Computed values

Crystal; Symmetry; Functional; Result
tetragonal AlPdMg2Ba; P4/mmm; r2SCAN; "σ_abs/V for a small spherical nanoparticle in water at λ = 400–700 nm 14 μm²/μm³; σ_abs/V for a small spherical nanoparticle in water at λ = 700–1350 nm 6.4 μm²/μm³"
tetragonal IrRu2Cr; P4/mmm; r2SCAN; "DOS at the Fermi level (SOC included) 1.20 per eV per atom; E_coh with spin-orbit coupling 5.56 eV per atom"
monoclinic Dy2Mo3O10(SeO3)2·H2O; P2_1/m; r2SCAN; "DOS effective mass md* of the conduction band 6.6 m₀; conduction band effective density of states Nc at room temperature 4.3e+20 cm^-3; ΔE to next CB 0.00 eV; effective hole mass 4.7 m₀; DOS effective mass m*_DOS (holes) 4.2 m₀; Nv at room temperature 2.1e+20 cm^-3"
hexagonal ZnNaAsO4; P6_3; r2SCAN; "ratio of bulk to shear moduli (K/G) 1.77; longitudinal sound velocity 4.37 km s⁻¹; shear sound velocity 2.48 km s⁻¹; average speed of sound 2.75 km s⁻¹; ΘD 343 K; glass limit of κ_lat 0.91 W/m·K"